Simulation summary

HSE06 on r2SCAN geometries predicts that an H atom (of a hydroxyl; nearest O at 0.993 and 1.71 Å; its O has Ga at 1.87 Å (which has 4 O), In at 2.19 Å (6 O), In at 2.60 Å (5 O)) at interstitial H (charge +1; as a hydroxyl; nearest metals Ga at 2.3 Å, Ga at 2.6 Å, In at 2.7 Å, Ga at 2.9 Å and Ga at 3.1 Å) in amorphous InGaZnO4 with a low mass density of 4.75 g cm⁻³ (remark: such values missed their lab check, which had only other elements; a learned potential made the glass; includes a lasting rearrangement of the glass) has a C_Q (e²qQ/h) of ²H of 0.212 MHz and an electric-field-gradient (EFG) asymmetry η of 0.09. HSE06 on r2SCAN geometries gives an H atom (neighbours Ga at 1.57 Å (which has 3 O); nearest O at 2.59 and 2.72 Å) at interstitial H (charge -1; as H on metal; nearest metals Ga at 1.6 Å, Zn at 2.4 Å, In at 2.7 Å, In at 3.3 Å and In at 3.3 Å) in amorphous phase of In-Ga-Zn-O with 2:1:1 cation stoichiometry (remark: such values missed their lab check, which had only other elements; a learned potential made the glass; usually not the lowest form at this charge) a C_Q (e²qQ/h) of ²H of 0.075 MHz and an electric-field-gradient (EFG) asymmetry η of 0.07. r2SCAN predicts that an H atom (of a hydroxyl; nearest O at 0.988 and 1.91 Å; its O has Ga at 1.99 Å (which has 4 O), In at 2.24 Å (6 O), In at 2.25 Å (6 O)) at interstitial H (charge +1; as a hydroxyl; nearest metals In at 2.6 Å, Ga at 2.6 Å, In at 2.7 Å, Ga at 2.7 Å and Ga at 3.0 Å) in amorphous phase of In-Ga-Zn-O with 2:2:1 cation stoichiometry (remark: such values missed their lab check, which had only other elements; a learned potential made the glass) has a C_Q (e²qQ/h) of ²H of 0.231 MHz and an electric-field-gradient (EFG) asymmetry η of 0.05. r2SCAN predicts that an H atom (neighbours In at 1.73 Å (which has 4 O), In at 2.20 Å (5 O); nearest O at 2.26 and 2.60 Å) at interstitial H (charge -1; as H on metal; nearest metals In at 1.7 Å, In at 2.2 Å, Zn at 2.3 Å, Zn at 3.4 Å and In at 3.5 Å) in amorphous phase of In-Ga-Zn-O with 10:1:1 cation stoichiometry (remark: such values missed their lab check, which had only other elements; a learned potential made the glass; usually not the lowest form at this charge; includes a lasting rearrangement of the glass) has a C_Q (e²qQ/h) of ²H of 0.063 MHz and an electric-field-gradient (EFG) asymmetry η of 0.17. r2SCAN predicts that an H atom (neighbours Zn at 1.62 Å (which has 3 O), In at 2.13 Å (5 O), In at 2.23 Å (5 O); nearest O at 2.49 and 2.62 Å) at an O vacancy holding one H (charge +1; as H on metal; the missing O was bonded to 3 In and 1 Zn; nearest metals Zn at 1.8 Å, In at 2.1 Å, In at 2.3 Å, In at 2.6 Å and In at 3.4 Å) in indium zinc oxide (amorphous, 2 In per 1 Zn) (remark: such values missed their lab check, which had only other elements; a learned potential made the glass) has a C_Q (e²qQ/h) of ²H of 0.058 MHz and an electric-field-gradient (EFG) asymmetry η of 0.45. r2SCAN gives an H atom (neighbours In at 1.81 Å (which has 4 O); nearest O at 2.55 and 2.66 Å) at an O vacancy holding one H (charge +1; as H on metal; the missing O was bonded to 3 In and 1 Ga; nearest metals In at 1.9 Å, In at 2.5 Å, In at 2.6 Å, Ga at 2.7 Å and Zn at 3.0 Å) in amorphous phase of In-Ga-Zn-O with 1:2:1 cation stoichiometry (remark: such values missed their lab check, which had only other elements; a learned potential made the glass; includes a lasting rearrangement of the glass) a C_Q (e²qQ/h) of ²H of 0.054 MHz and an electric-field-gradient (EFG) asymmetry η of 0.11. r2SCAN predicts that an H atom (neighbours In at 1.87 Å (which has 5 O), In at 2.00 Å (5 O); nearest O at 2.47 and 2.51 Å) at interstitial H (charge -1; as H on metal; nearest metals In at 1.9 Å, In at 2.0 Å, Ga at 2.8 Å, Ga at 3.0 Å and In at 3.5 Å) in amorphous phase of In-Ga-Zn-O with 3:2:1 cation stoichiometry (remark: such values missed their lab check, which had only other elements; a learned potential made the glass; the structure isn't a minimum in HSE06; usually not the lowest form at this charge) has a C_Q (e²qQ/h) of ²H of 0.037 MHz and an electric-field-gradient (EFG) asymmetry η of 0.75. r2SCAN predicts that an H atom (neighbours Ga at 1.68 Å (which has 4 O), In at 1.94 Å (5 O); nearest O at 2.56 and 2.64 Å) at an O vacancy holding one H (charge -1; as H on metal; the missing O was bonded to 2 In and 1 Ga; nearest metals Ga at 1.7 Å, In at 2.1 Å, Zn at 2.7 Å, In at 3.4 Å and Zn at 3.5 Å) in amorphous phase of In-Ga-Zn-O with 4:2:3 cation stoichiometry (remark: such values missed their lab check, which had only other elements; a learned potential made the glass; it may ionize in a larger cell; metals trap two of the electrons, and in HSE06 such forms are almost never as stable as charge +1; includes a lasting rearrangement of the glass) has a C_Q (e²qQ/h) of ²H of 0.069 MHz and an electric-field-gradient (EFG) asymmetry η of 0.17.